First-principles data

Nb$_{2}$VCuAu (space group I4mm, #107) | r²SCAN+SOC (remark: doubtful: it includes the strain energy of another functional's geometry) | excess enthalpy over a mechanical mixture of I4/mmm Nb$_{2}$VAu$_{2}$ and I4/mmm Nb$_{2}$VCu$_{2}$: -23.28 meV atom⁻¹